Crystal, Symmetry, System, Theory, Remark, Result
Ge4 Hf1 V6 Zr1, Amm2, -2.4% (001) biaxial strain, r2SCAN, -, "energy relative to the unstrained cell 18.06 meV/atom; mean in-plane stress, positive in tension -7.788 GPa"
Ba2 Bi1 O6 Sb1, R-3, "(0001) plane strained biaxially by +1%, remaining dimensions unchanged", vdW-DF2, -, "energy relative to the unstrained cell 2.350 meV/atom; mean in-plane stress, positive in tension 2.404 GPa"
1T-hafnium(IV) sulfide, -, "ε_[0001] = +1%, uniaxial", CHGNet 0.3.0+D3(BJ) (machine-learned potential), -, "energy relative to the unstrained cell 0.046 meV/atom; uniaxial stress, positive in tension 0.185 GPa"
Cd1 Hg4 S2 Se4 Zn1, Cm, +4.5% (100) biaxial strain, PET-MAD-S 1.6 (machine-learned potential), -, "energy relative to the unstrained cell 25.23 meV/atom; mean in-plane stress, positive in tension 3.250 GPa"
Ga1 Mn1 Ni6, P4/mmm, "ε_[001] = -1.6%, uniaxial", PBEsol, -, "energy relative to the unstrained cell 1.283 meV/atom; uniaxial stress, positive in tension -2.273 GPa"
MoSe2, C2/m, +1.5% biaxial strain in the (100) plane, vdW-DF2, -, "energy relative to the unstrained cell 4.720 meV/atom; mean in-plane stress, positive in tension 2.106 GPa"
2H delafossite silver aluminium oxide, -, +2.4% [11-20]/[1-100] shear strain, r2SCAN, -, energy relative to the unstrained cell 2.279 meV/atom; shear stress 2.756 GPa
Ag3 F7 Hf1, Cm, "ε_[100] = -2.4%, uniaxial", SevenNet-0 (machine-learned potential), -, "energy relative to the unstrained cell 0.888 meV/atom; uniaxial stress, positive in tension -0.742 GPa"
Al2 Ru1, I4/mmm, "ε_[110] = +1%, uniaxial", r2SCAN, -, "energy relative to the unstrained cell 1.308 meV/atom; uniaxial stress, positive in tension 3.102 GPa"
indium monoantimonide, Pmna, "ε_[001] = -3%, uniaxial", r2SCAN, doubtful, energy relative to the unstrained cell 6.101 meV/atom
rhombohedral BiAlO3, R3c, -1% biaxial strain in the (10-10) plane, MACE-MPA-0 (machine-learned potential), -, "energy relative to the unstrained cell 1.500 meV/atom; mean in-plane stress, positive in tension -2.117 GPa"
Cd3 Hg2 Te6 Zn1, Cm, +1.5% (001) biaxial strain, Stillinger-Weber (force field), -, "energy relative to the unstrained cell 3.459 meV/atom; mean in-plane stress, positive in tension 1.107 GPa"
Ga1 O6 Y3, Cmc21, +2% (001) biaxial strain, r2SCAN, -, "energy relative to the unstrained cell 8.439 meV/atom; mean in-plane stress, positive in tension 5.172 GPa"
Ca1 Co1 P2 Rh1, I-4m2, "(100) plane strained biaxially by +1.5%, remaining dimensions unchanged", PBEsol, doubtful, energy relative to the unstrained cell 5.698 meV/atom
calcium thioaluminate, I422, "+1.6% uniaxial deformation along [100], cell otherwise fixed", PBEsol, -, "energy relative to the unstrained cell 0.853 meV/atom; uniaxial stress, positive in tension 0.883 GPa"
Sc8Ru6CoRh, Cmmm, "+4.5% uniaxial strain along [010], other dimensions held", PET-OMAD-S (machine-learned potential), -, "energy relative to the unstrained cell 21.93 meV/atom; uniaxial stress, positive in tension 9.534 GPa"
C1 Ge3 Si2, P3m1, "ε_[0001] = -3%, uniaxial", PET-OMAD-S (machine-learned potential), -, "energy relative to the unstrained cell 10.32 meV/atom; uniaxial stress, positive in tension -6.279 GPa"
SiSe2, P-3m1, -1% uniaxial strain along [11-20], r²SCAN+D3(BJ), -, "energy relative to the unstrained cell 1.145 meV/atom; uniaxial stress, positive in tension -1.690 GPa"
orthorhombic strontium zirconium trioxide, Pnma, "ε_[100] = -1.2%, uniaxial", rigid-ion Morse (force field), -, "energy relative to the unstrained cell 1.251 meV/atom; uniaxial stress, positive in tension -2.370 GPa"
Al1 As3 Ga2, I-4m2, "(001) plane strained biaxially by +2.4%, remaining dimensions unchanged", GFN1-xTB (tight binding), -, "energy relative to the unstrained cell 9.921 meV/atom; mean in-plane stress, positive in tension 2.717 GPa"
C14H12N2O4, P-1, -1.6% biaxial strain in the (001) plane, HSE06+D3, -, "energy relative to the unstrained cell 0.341 meV/atom; mean in-plane stress, positive in tension -0.248 GPa"
Cs2 I6 Po1, Fm-3m, +4.5% (110) biaxial strain, r2SCAN, -, "energy relative to the unstrained cell 10.53 meV/atom; mean in-plane stress, positive in tension 0.695 GPa"
zinc-blende aluminium arsenide, -, "(001) plane strained biaxially by -3%, remaining dimensions unchanged", AM05, -, "energy relative to the unstrained cell 22.18 meV/atom; mean in-plane stress, positive in tension -5.429 GPa"
Ta7 V1, Pmmm, -0.8% (100) biaxial strain, PET-OMat-S (machine-learned potential), -, "energy relative to the unstrained cell 1.233 meV/atom; mean in-plane stress, positive in tension -1.443 GPa"
MgY2Ni9, R3m, -0.75% biaxial strain in the (10-10) plane, SevenNet-0 (machine-learned potential), -, "energy relative to the unstrained cell 1.041 meV/atom; mean in-plane stress, positive in tension -1.615 GPa"
Ba2Si3O8, P21, -0.75% biaxial strain in the (001) plane, r²SCAN+D3(BJ)-ATM, -, "energy relative to the unstrained cell 0.590 meV/atom; mean in-plane stress, positive in tension -0.819 GPa"
Al5 As1 Ga1 P5, Pmm2, +6.75% [001]/[010] shear strain, PET-OMAD-S (machine-learned potential), -, energy relative to the unstrained cell 15.91 meV/atom; shear stress 3.647 GPa
cobalt monoboride, Pnma, +3% [100]/[010] shear strain, r2SCAN, -, energy relative to the unstrained cell 3.740 meV/atom; shear stress 5.300 GPa
As3 B2 Ga2 Sb1, P3m1, -1% (10-10) biaxial strain, PET-MAD-S 1.6 (machine-learned potential), -, "energy relative to the unstrained cell 2.102 meV/atom; mean in-plane stress, positive in tension -1.885 GPa"
hexagonal perovskite barium nickel trioxide, -, -1% (0001) biaxial strain, MACE-MPA-0 (machine-learned potential), -, "energy relative to the unstrained cell 1.919 meV/atom; mean in-plane stress, positive in tension -2.303 GPa"
Al1 As1 In1 P1, P3m1, "ε_[1-100] = -1.5%, uniaxial", GFN1-xTB (tight binding), -, "energy relative to the unstrained cell 0.058 meV/atom; uniaxial stress, positive in tension -0.128 GPa"
Co4 Fe1 Pt1, P6/mmm, +3% [0001]/[11-20] shear strain, PET-OMat-S (machine-learned potential), -, energy relative to the unstrained cell 1.443 meV/atom; shear stress 1.276 GPa